We ran r²SCAN on MgCu8Zn2 (Immm) and found that its mean Bader effective charge QB of Mg is 1.55 e, its mean Bader effective charge QB of Cu is -0.25 e and its mean Bader effective charge QB of Zn is 0.21 e.

When Sr2AuIn (P2_1/m, monoclinic) is calculated with r²SCAN, the mean Bader effective charge QB of Sr is 1.33 e, the mean Bader effective charge QB of Au is -1.55 e and the mean Bader effective charge QB of In is -1.10 e.